Calculated properties

r²SCAN gives orthorhombic PtBaS3 in Pnma a cell volume per atom of 22.6 Å³/atom.
r2SCAN+rVV10 predicts that monoclinic HgAs4 in P21/c has a ΔE_f of 0.05 eV per atom.